Simulation summary

La5P4Se (Immm) by r2SCAN+rVV10 => cell volume per atom 27.7 Å^3/atom
Mn2TiTe6 (C2/m) by r2SCAN+rVV10 => C11 38.9 GPa, C12 16.9 GPa, C13 26.0 GPa, C22 68.8 GPa, C23 17.1 GPa, C33 45.4 GPa
HgZnTe2 (I-42d) by r2SCAN+rVV10 => bulk modulus B 48 GPa
ordered Mg0.5Zn4.5Cu (P6/mmm) by r2SCAN meta-GGA => size of the Cu NMR quadrupolar coupling CQ 8.42 MHz, highest-frequency Cu NQR line 4.21 MHz
Y3Se2S (P-3m1) by r2SCAN meta-GGA (remark: metallic, and in good metals electrons carry most of the heat) => ratio of bulk modulus to shear modulus 2.25, compressional wave velocity 5.06 km/s, shear sound velocity 2.67 km/s, average speed of sound 2.99 km/s, Debye temperature θD 313 K, theoretical minimum κL 0.72 W m⁻¹ K⁻¹
CuAg6 (C2/m) by r2SCAN meta-GGA => interband part of Im ε(ω) at a photon energy of 3 eV 2.2, interband part of Im ε(ω) at a photon energy of 5 eV 4.0
YAgF4 (P4/mmm) by r2SCAN meta-GGA => ratio of bulk modulus to shear modulus 2.74, compressional wave velocity 4.96 km/s, shear sound velocity 2.46 km/s, average speed of sound 2.76 km/s, Debye temperature θD 339 K, theoretical minimum κL 0.94 W m⁻¹ K⁻¹
CsRbLiI3 (Cmcm) by r2SCAN+rVV10 => formation energy relative to the convex hull 6 meV atom⁻¹, cohesive energy 2.89 eV atom⁻¹, ρ 4.03 g/cm³, formation energy with SOC -1.613 eV atom⁻¹
AuSb2O6 (P21/c) by HSE06 hybrid DFT => calculated min. direct gap 0.40 eV
Y4MgRh3O12 (P-1) by r2SCAN meta-GGA => cell volume per atom 11.4 Å^3/atom
CsNaPbO3 (Cmcm) by r2SCAN meta-GGA => formation energy relative to the convex hull 38 meV atom⁻¹, cohesive energy 3.57 eV atom⁻¹, ρ 6.19 g/cm³, formation energy with SOC -1.351 eV atom⁻¹
RbAlSiO4 (P63) by r2SCAN meta-GGA => cell volume per atom 15.1 Å^3/atom